Computed values

* the transition state of the gas-phase protolysis SiH2IOCH3 + CH3OH → SiH2(OCH3)2 + HI, singlet path: ωB97X-D3(BJ) r(Si–I) for the bond being broken 2.71 Å, Si–I Mayer BO (bond being broken) 0.73, r(H–O) for the bond being broken 0.98 Å, H–O Mayer BO (bond being broken) 0.86, d(Si–O) of the forming bond 1.88 Å, MBO(Si···O) for the bond being formed 0.63